First-principles data

Task: estimate the transition-state theory on HSE06-D3(BJ)//r²SCAN+rVV10 (no better than guessing on published processes) result for the initial uptake of tricarbonyl(trimethylenemethane)ruthenium after the inhibitor (dimethylamino)trimethylsilane (100 Pa; a full layer wherever it stays) on surface pair a-Si3N4 (NH2 at 4.3 nm⁻², NH at 4.3 nm⁻²) versus a-SiO2 (OH at 4.1 nm⁻²) (precursor supplied at 10 Pa) (remark: r2SCAN+rVV10 missed its lab check on sticking probabilities; first steps on ideal surfaces, not a film's selectivity; one patch of a glass that a learned potential made; the limits are for a further step that takes 1 s or no time; the reference surface relaxed to a lower form; the slab has a lower form; this approach missed its lab check on selectivity; uptake on SiO2 is rough).
Answer: lower-bound log₁₀ uptake-rate ratio, Si3N4/SiO2, at 150 °C 23.1, lower-bound log₁₀ uptake-rate ratio, Si3N4/SiO2, at 250 °C 17.1, upper estimate of the log10 relative uptake rate, Si3N4 versus SiO2, at 150 °C 30.4 and upper estimate of the log10 relative uptake rate, Si3N4 versus SiO2, at 250 °C 25.5